Crystal & Case & Functional & Remark & Result \\
\hline
tin interstitial in amorphous SiO$_2$ & total charge +2, E$_F$ halfway between the band edges, sample mean over cells with the metal at each cell's lowest-energy site & HSE06 on r²SCAN geometries & not checked against measurements; a learned potential made the glass & dissolution energy with respect to a free Sn atom -0.61 eV \\
HCOOH(ads) → HCOO(ads) + H(ads) on Rh(111) at a CH$_3$C precoverage of 4.0 nm⁻² & A = 1.01 nm² & RPBE//rev-vdW-DF2 & - & activation energy (E$_a$) relative to the adsorbed reactant state 0.31 eV; reverse E$_a$ relative to isolated adsorbed products 0.67 eV; transition-state energy relative to that on the clean surface, both referenced to the gas phase -0.01 eV \\